DFT results

With LAK on r2SCAN geometries, we obtain for an In atom (bonded to 5 O; 3.20 Å from the defect) at interstitial H (charge -1; as a hydroxyl; nearest metals Ga at 2.5 Å, In at 2.6 Å, In at 2.7 Å, In at 3.0 Å and In at 3.2 Å) in a-InGaZnO (In:Ga:Zn = 2:3:1) (remark: such values missed their lab check, which had only other elements; a learned potential made the glass; it may ionize in a larger cell; metals trap two of the electrons, and in HSE06 such forms are almost never as stable as charge +1; the sign means little, as η is near 1) a quadrupole coupling constant C_Q of ¹¹⁵In of -117 MHz. With LAK on r2SCAN geometries, we obtain for an In atom (bonded to 5 O and 1 H; to 6 O without the defect; 1.94 Å from the defect) at an O vacancy holding one H (charge -1; as H on metal; the missing O was bonded to 3 In and 1 Zn; nearest metals In at 2.1 Å, Zn at 2.3 Å, In at 2.4 Å, In at 2.4 Å and In at 3.1 Å) in a-InGaZnO (In:Ga:Zn = 1:3:6) (remark: such values missed their lab check, which had only other elements; a learned potential made the glass; it may ionize in a larger cell; metals trap two of the electrons, and in HSE06 such forms are almost never as stable as charge +1) a quadrupole coupling constant C_Q of ¹¹⁵In of 240 MHz. Calculations on an In atom (bonded to 5 O at 2.11 to 2.22 Å) in a-InGaZnO (In:Ga:Zn = 3:1:1) (defect-free, melt-quenched sample 8) with r2SCAN with semicore states (remark: such values missed their lab check, which had only other elements; a learned potential made the glass; the sign means little, as η is near 1) yield a quadrupole coupling constant C_Q of ¹¹⁵In of -250 MHz. With r²SCAN, we obtain for an In atom (bonded to 5 O; to 6 O without the defect; 2.66 Å from the defect) at an O vacancy (charge +2; the missing O was bonded to 4 In; nearest metals In at 2.1 Å, In at 2.4 Å, In at 2.4 Å, In at 2.7 Å and In at 3.6 Å) in a-InGaZnO (In:Ga:Zn = 10:1:1) (remark: such values missed their lab check, which had only other elements; a learned potential made the glass) a quadrupole coupling constant C_Q of ¹¹⁵In of -307 MHz and a ηQ of 0.63. With HSE06 on r2SCAN geometries, we obtain for an In atom (bonded to 5 O; 2.57 Å from the defect) at an O vacancy (charge +2; the missing O was bonded to 3 In and 1 Zn; nearest metals Zn at 2.1 Å, In at 2.4 Å, In at 2.5 Å, In at 2.6 Å and In at 3.1 Å) in amorphous ternary oxide containing indium and zinc in a mole ratio of 5 to 1 (remark: such values missed their lab check, which had only other elements; a learned potential made the glass; the sign means little, as η is near 1) a quadrupole coupling constant C_Q of ¹¹⁵In of 177 MHz. With LAK on r2SCAN geometries, we obtain for an In atom (bonded to 5 O at 2.05 to 2.32 Å) in amorphous In-Ga oxide (In:Ga = 1:2) (defect-free, quenched sample 5) (remark: such values missed their lab check, which had only other elements; a learned potential made the glass) a quadrupole coupling constant C_Q of ¹¹⁵In of -285 MHz. Calculations on an In atom (neighbours O at 2.11, 2.12, 2.15 and 2.15 Å; H at 1.88 Å; nearest metal In at 3.19 Å; 1.88 Å from the defect) at interstitial H (charge -1; as H on metal; nearest metals In at 1.9 Å, In at 2.0 Å, In at 2.6 Å, In at 3.2 Å and In at 3.5 Å) in amorphous ternary oxide containing indium and zinc in a mole ratio of 1 to 1 with LAK on r2SCAN geometries (remark: such values missed their lab check, which had only other elements; a learned potential made the glass; usually not the lowest form at this charge) yield a quadrupole coupling constant C_Q of ¹¹⁵In of 184 MHz and a ηQ of 0.15. With HSE06 on r2SCAN geometries, we obtain for an In atom (bonded to 6 O; 3.90 Å from the defect) at two interstitial H from a split H2 (charge 0; as one H on metal and a hydroxyl; the metals nearest to either H are In at 1.7 Å, Zn at 2.5 Å, Ga at 2.6 Å, In at 2.6 Å and Ga at 3.0 Å) in a-InGaZnO (In:Ga:Zn = 2:1:1) (remark: such values missed their lab check, which had only other elements; a learned potential made the glass; the structure isn't a minimum in HSE06) a quadrupole coupling constant C_Q of ¹¹⁵In of -121 MHz. Calculations on an In atom (neighbours O at 2.11, 2.13, 2.15, 2.19, 2.20 and 2.20 Å; nearest metal In at 3.18 Å; 2.55 Å from the defect) at interstitial H (charge +1; as a hydroxyl; nearest metals In at 2.5 Å, In at 2.6 Å, In at 2.6 Å, In at 3.0 Å and In at 3.4 Å) in amorphous In2O3 (a-In2O3) with HSE06 on r2SCAN geometries (remark: such values missed their lab check, which had only other elements; a learned potential made the glass) yield a quadrupole coupling constant C_Q of ¹¹⁵In of 129 MHz and a ηQ of 0.84. Calculations on an In atom (bonded to 6 O at 2.06 to 2.22 Å) in amorphous ternary oxide containing indium and zinc in a mole ratio of 1 to 2 (defect-free, melt-quenched sample 5) with r2SCAN with semicore states (remark: such values missed their lab check, which had only other elements; a learned potential made the glass) yield a quadrupole coupling constant C_Q of ¹¹⁵In of -170 MHz. Calculations on an In atom (neighbours O at 2.10, 2.10 and 2.12 Å; H at 1.87 and 1.89 Å; nearest metal In at 3.15 Å; 1.7 Å from the defect) at an O vacancy holding two H (charge 0; as two H on metals; the missing O was bonded to 4 In; nearest metals In at 1.7 Å, In at 2.4 Å, In at 2.4 Å, In at 2.8 Å and Zn at 3.7 Å) in amorphous ternary oxide containing indium and zinc in a mole ratio of 2 to 1 with LAK on r2SCAN geometries (remark: such values missed their lab check, which had only other elements; a learned potential made the glass; includes a lasting rearrangement of the glass) yield a quadrupole coupling constant C_Q of ¹¹⁵In of -110 MHz and a ηQ of 0.59. Calculations on an In atom (with a share of the trapped electrons; neighbours O at 2.08, 2.12, 2.18, 2.54 and 2.60 Å; nearest metal Ga at 3.01 Å; 1.94 Å from the defect) at an O vacancy (charge 0; the missing O was bonded to 1 In and 2 Ga; nearest metals Ga at 1.3 Å, In at 1.9 Å, Ga at 2.0 Å, Zn at 3.3 Å and Ga at 3.4 Å) in amorphous In-Ga-Zn oxide (In:Ga:Zn = 1:4:1) with LAK on r2SCAN geometries (remark: such values missed their lab check, which had only other elements; a learned potential made the glass) yield a quadrupole coupling constant C_Q of ¹¹⁵In of -163 MHz and a ηQ of 0.79. With HSE06 on r2SCAN geometries, we obtain for an In atom (with a share of the trapped electrons; neighbours O at 2.06, 2.13, 2.25 and 2.27 Å; nearest metal Zn at 3.18 Å; 1.96 Å from the defect) at an O vacancy with one H 3.2 Å away (charge -1; as H on metal; the missing O was bonded to 1 In, 1 Ga and 1 Zn; the metals nearest to the vacant site are In at 1.7 Å, In at 2.0 Å, In at 2.3 Å, Zn at 2.3 Å and Zn at 3.7 Å) in a-InGaZnO (In:Ga:Zn = 5:1:6) (remark: such values missed their lab check, which had only other elements; a learned potential made the glass; the structure isn't a minimum in HSE06; metals trap two of the electrons, and in HSE06 such forms are almost never as stable as charge +1) a quadrupole coupling constant C_Q of ¹¹⁵In of 259 MHz and a ηQ of 0.56. With r²SCAN, we obtain for an In atom (with a share of the trapped electrons; neighbours O at 2.06, 2.08, 2.29, 2.29 and 2.55 Å; nearest metal In at 2.83 Å; 2.67 Å from the defect) at interstitial H (charge -1; as a hydroxyl; nearest metals Ga at 2.5 Å, In at 2.6 Å, In at 2.7 Å, Ga at 2.8 Å and In at 3.5 Å) in amorphous ternary oxide containing indium and gallium in a mole ratio of 2 to 1 (remark: such values missed their lab check, which had only other elements; a learned potential made the glass; it may ionize in a larger cell; metals trap two of the electrons, and in HSE06 such forms are almost never as stable as charge +1) a quadrupole coupling constant C_Q of ¹¹⁵In of 350 MHz and a ηQ of 0.62. With LAK on r2SCAN geometries, we obtain for an In atom (bonded to 5 O; 3.66 Å from the defect) at interstitial H (charge -1; as H on metal; nearest metals In at 1.8 Å, In at 1.9 Å, Zn at 2.7 Å, Zn at 3.4 Å and In at 3.4 Å) in amorphous In-Ga-Zn oxide (In:Ga:Zn = 5:1:3) (remark: such values missed their lab check, which had only other elements; a learned potential made the glass; usually not the lowest form at this charge; includes a lasting rearrangement of the glass) a quadrupole coupling constant C_Q of ¹¹⁵In of -184 MHz. With HSE06 on r2SCAN geometries, we obtain for an In atom (with a share of the trapped electrons; neighbours O at 2.08, 2.12, 2.17, 2.26 and 2.28 Å; nearest metal In at 2.71 Å; 2.68 Å from the defect) at interstitial H (charge -1; as a hydroxyl; nearest metals In at 2.4 Å, Ga at 2.6 Å, In at 2.6 Å, In at 2.7 Å and In at 2.8 Å) in amorphous ternary oxide containing indium and gallium in a mole ratio of 3 to 1 (remark: such values missed their lab check, which had only other elements; a learned potential made the glass; it may ionize in a larger cell; metals trap two of the electrons, and in HSE06 such forms are almost never as stable as charge +1) a quadrupole coupling constant C_Q of ¹¹⁵In of -212 MHz and a ηQ of 0.28. With r²SCAN, we obtain for an In atom (bonded to 5 O; 3.64 Å from the defect) at interstitial H (charge -1; as H on metal; nearest metals In at 1.8 Å, Ga at 2.5 Å, Zn at 2.7 Å, In at 3.0 Å and Ga at 3.1 Å) in a-InGaZnO (In:Ga:Zn = 3:2:1) (remark: such values missed their lab check, which had only other elements; a learned potential made the glass; usually not the lowest form at this charge) a quadrupole coupling constant C_Q of ¹¹⁵In of 196 MHz and a ηQ of 0.25. Calculations on an In atom (neighbours O at 2.01, 2.02, 2.12, 2.33 and 2.43 Å; nearest metal In at 3.14 Å; 3.89 Å from the defect) at interstitial H (charge +1; as a hydroxyl; nearest metals Ga at 2.3 Å, Ga at 2.6 Å, In at 2.8 Å, Zn at 2.9 Å and In at 3.0 Å) in amorphous InGaZnO4 (cooled at 3 K/ps) with LAK on r2SCAN geometries (remark: such values missed their lab check, which had only other elements; a learned potential made the glass; includes a lasting rearrangement of the glass; the sign means little, as η is near 1) yield a quadrupole coupling constant C_Q of ¹¹⁵In of -307 MHz and a ηQ of 0.97. With HSE06 on r2SCAN geometries, we obtain for an In atom (with a share of the trapped electrons; neighbours O at 2.10, 2.13, 2.15 and 2.18 Å; nearest metal In at 2.93 Å; 1.54 Å from the defect) at an O vacancy with one H 3.7 Å away (charge -1; as H on metal; the missing O was bonded to 1 In and 2 Ga; the metals nearest to the vacant site are In at 1.5 Å, In at 2.0 Å, In at 2.4 Å, In at 3.3 Å and Ga at 3.3 Å) in amorphous ternary oxide containing indium and gallium in a mole ratio of 1 to 1 (remark: such values missed their lab check, which had only other elements; a learned potential made the glass; it may ionize in a larger cell; metals trap two of the electrons, and in HSE06 such forms are almost never as stable as charge +1) a quadrupole coupling constant C_Q of ¹¹⁵In of 233 MHz and a ηQ of 0.79. With r²SCAN, we obtain for an In atom (bonded to 5 O; to 6 O without the defect; 2.18 Å from the defect) at an O vacancy (charge +2; the missing O was bonded to 1 In and 2 Ga; nearest metals Ga at 1.9 Å, In at 2.2 Å, Ga at 2.3 Å, Ga at 3.2 Å and Ga at 3.3 Å) in amorphous ternary oxide containing indium and gallium in a mole ratio of 1 to 5 (remark: such values missed their lab check, which had only other elements; a learned potential made the glass) a quadrupole coupling constant C_Q of ¹¹⁵In of -138 MHz and a ηQ of 0.87.